exchange reaction Al(C₂H₅)₃(g) + AlH₃(g) → AlH(C₂H₅)₂(g) + AlH₂(C₂H₅)(g) / PW6B95-D3(BJ)//ωB97X-D3(BJ) (remark: not checked against measurements) / enthalpy change at 298 K from the separated reactants to the singlet activated complex of step 2 of 2: -73.5 kJ mol⁻¹
the gas-phase silylation Rh(CH2CHCH2)(CO)2 + SiH4 → Rh(SiH3)(CO)2 + CH3CHCH2 / r2SCAN-D4//ωB97X-D3(BJ) (remark: not checked against measurements) / enthalpy change at 298 K from the separated reactants to the singlet activated complex of step 2 of 2: 35.8 kJ mol⁻¹
gas-phase ligand exchange Ir(acac)(CO)2 + AlH3 → IrH(CO)2 + AlH2(acac), acac: acetylacetonate / PBE0-D3(BJ)//ωB97X-D3(BJ) (remark: not checked against measurements; part of the path wasn't followed, so the barrier may be higher) / enthalpy change at 298 K from the separated reactants to the singlet activated complex of step 1 of 2: -59.5 kJ mol⁻¹
exchange reaction SiF₄(g) + Al(CH₃)₂Cl(g) → SiClF₃(g) + Al(CH₃)₂F(g) / CCSD(T)//ωB97X-D3(BJ) (remark: not checked against measurements) / enthalpy change at 298 K from the separated reactants to the singlet activated complex of step 1 of 2: 29.9 kJ mol⁻¹
homogeneous gas reaction in which Ru(CO)₃ oxidatively adds CH₃CH₂I to afford Ru(C₂H₅)I(CO)₃ / r2SCAN-D4//ωB97X-D3(BJ) (remark: the same calculation in ωB97M-V missed its lab check on activation energies; a lower saddle may exist; part of the path wasn't followed, so the barrier may be higher; backside and radical paths weren't searched) / Δ‡H at 298 K referenced to the separated reactants (singlet reaction path): -80.8 kJ mol⁻¹
exchange reaction TiCl₄(g) + Al(CH₃)₃(g) → Ti(CH₃)Cl₃(g) + Al(CH₃)₂Cl(g) / ωB97M-V//ωB97X-D3(BJ) (remark: not checked against measurements) / enthalpy change at 298 K from the separated reactants to the singlet activated complex of step 2 of 2: -22.8 kJ mol⁻¹
gas-phase protolysis Ru(EtCp)(dmpd) + HCl → Ru(EtCp)Cl + Hdmpd, Hdmpd: 2,4-dimethyl-1,3-pentadiene, dmpd: 2,4-dimethylpentadienyl / ωB97M-V//ωB97X-D3(BJ) (remark: this method missed its lab check on activation energies) / enthalpy change at 298 K from the separated reactants to the singlet activated complex of step 2 of 2: 46.7 kJ mol⁻¹
gas-phase ligand exchange Cu(hfac)(vtms) + AlH3 → CuH(vtms) + AlH2(hfac), hfac: hexafluoroacetylacetonate, vtms: vinyltrimethylsilane, SiC5H12 / PW6B95-D3(BJ)//ωB97X-D3(BJ) (remark: not checked against measurements) / enthalpy change at 298 K from the separated reactants to the singlet activated complex of step 2 of 2: -143.4 kJ mol⁻¹
bimolecular gas-phase O-transfer step from WOF₄ + CO to WF₄ + CO₂ / r2SCAN-D4//ωB97X-D3(BJ) (remark: the same calculation in ωB97M-V missed its lab check on activation energies; the saddle lies below the separated products; part of the path wasn't followed, so the barrier may be higher; a far lower saddle may exist) / Δ‡H at 298 K referenced to the separated reactants (singlet reaction path): 129.1 kJ mol⁻¹
exchange reaction WCl₆(g) + AlH₃(g) → WHCl₅(g) + AlH₂Cl(g) / ωB97M-V//ωB97X-D3(BJ) (remark: not checked against measurements; part of the path wasn't followed, so the barrier may be higher) / Δ‡H at 298 K referenced to the separated reactants (singlet reaction path): 9.9 kJ mol⁻¹
the gas-phase reaction Ru(C2H5)Cp(CO)2 + HOSiH2OSiH2OH → Ru(OSiH2OSiH2OH)Cp(CO)2 + C2H6, second reactant: a molecular model of a pair of neighbouring silanols; surface modeled: silica / ωB97M-V//ωB97X-D3(BJ) (remark: not checked against measurements; a proton relay through the neighboring OH wasn't searched, and can be far lower; a lower saddle may exist) / enthalpy change at 298 K from the separated reactants to the singlet activated complex of step 2 of 2: 125.7 kJ mol⁻¹
gas-phase ligand exchange Pt(MeCp)(CH3)3 + AlH3 → PtH(MeCp)(CH3)2 + AlH2(CH3) / ωB97M-V//ωB97X-D3(BJ) (remark: not checked against measurements) / enthalpy change at 298 K from the separated reactants to the singlet activated complex of step 1 of 2: 32.5 kJ mol⁻¹